1. elementary step SiClF₃* + * → SiF₃* + Cl* on Mo₃Si(110) with Si termination: harmonic transition-state theory on RPBE//rev-vdW-DF2 base-10 logarithm of the per-site reverse rate constant in s⁻¹ at 300 °C and unit coverages 2.0, log10 of the reactive sticking coefficient at 300 °C -11.7
2. low-density amorphous InGaZnO₄ (5.53 g/cm³), O atom (bonded to 2 Ga and 1 Zn; 2.91 Å from the defect) (the lower in shift of 2 such) at an O vacancy holding one H (charge -1; as H on metal; the missing O was bonded to 1 Ga and 2 Zn; nearest metals Ga at 1.6 Å, Zn at 2.4 Å, Zn at 2.8 Å, Zn at 3.3 Å and Ga at 3.3 Å): DFT (r2SCAN) (remark: not checked against measurements; a learned potential made the glass; metals trap two of the electrons, and in HSE06 such forms are almost never as stable as charge +1; without the cell's charged background, about 0.2 eV higher per unit of positive charge; with the core hole its sign may differ) O 1s binding energy shift without final-state effects, relative to the O average in the defect-free film 0.32 eV, defect-induced initial-state shift in the O 1s binding energy of the same atom -0.05 eV
3. gas-phase dissociation Si(vinyl)F⁺ → Si(vinyl) + F⁺: ωB97M-V//ωB97X-D3(BJ) (remark: not checked against measurements) fragmentation energy at 0 K 15.02 eV
4. (110)-oriented silicon with hydrogen surface termination outside the reaction site, band of the Si-H stretch of SiH bonded to three Si (2 modes per cell) at the reacting site before the step SiH3* → SiH* + H2(g) (at two bonded surface atoms (Si-SiH3 and Si-H)), simulation cell of 1.3 nm²: rev-vdW-DF2 harmonic freq. (intensity-weighted avg.) 2077 cm-1